{"formula": "YZr3N4", "sg": "R-3m", "xc": "r2SCAN", "E_form [eV per atom]": -1.95}
{"formula": "La5CuBi3", "sg": "P63/mcm", "xc": "r2SCAN", "second-highest principal plasma energy divided by the highest": 0.47, "α_sol (flat surface) [%]": 56, "T_vis (daylight, 200 nm thick film) [%]": 0.00, "plasmonic FOM (−Re ε/Im ε) at 555 nm": 0.00, "optical reflectivity at a wavelength of 555 nm [%]": 40, "reflectance contrast between polarisations at 555 nm [points]": 2}
{"formula": "Rb2Mn3O4", "sg": "C2/c", "xc": "r2SCAN", "net magnetic moment μ [μB per atom]": 0.00}
{"formula": "Mg2SnS4", "sg": "Pnma", "case": "temperature: 300, mass of: Sn, mass: 65.4", "xc": "Boltzmann equation in r2SCAN, with Sn's mass set to 65.4", "off-diagonal share of the phonon thermal conductivity at 300 K from r2SCAN Boltzmann transport with one atomic species assigned a different mass [%]": 11.37, "four-phonon scattering fraction for heat-carrying modes at 300 K from the Boltzmann transport equation with r2SCAN and an altered atomic mass for one element [%]": 7.6, "phonon MFP at 50% κ_L accumulation at 300 K from the r2SCAN BTE with the atomic mass of one element modified [nm]": 28.9, "κ_L along a at 300 K (BTE, r2SCAN, one element's mass modified) [W m-1 K-1]": 2.04, "phonon thermal conductivity along the b axis at T = 300 K from r²SCAN Boltzmann transport calculations with the mass of one atomic species modified [W m-1 K-1]": 3.10, "c-axis lattice thermal conductivity at 300 K from the Boltzmann transport equation in r2SCAN with the atomic mass of one element altered [W m-1 K-1]": 3.81}